Calculated properties

[HSE06] SrTa2O6 (strontium metatantalate) in P4/mmm: calculated smallest direct gap = 4.23 eV; vs experiment: SrTa2O6 (orthorhombic, Pnma): band gap = 4.4 eV
[HSE06] ordered Mg0.5Zn0.5Te in R3m: calculated smallest direct gap = 2.46 eV, calculated band gap with SOC = 2.16 eV
[HSE06] C2H2B3N3 in R3m: calculated smallest direct gap = 4.93 eV
[r2SCAN+rVV10] YCdZn2P3 in Cmc21: calculated smallest direct gap = 1.47 eV